Calculated properties

| Formula | Method | Remark | Energy penalty for substitutional occupancy by Ca relative to its most stable state there [eV] | Relative stability of the Ca_Rh–V_Rh pair (energy above the most stable Ca state there) [eV] |
|---|---|---|---|---|
| Ca lattice diffusion in face-centred cubic Rh | RPBE | the same calculation in r2SCAN missed its lab check | 0.00 | 1.23 |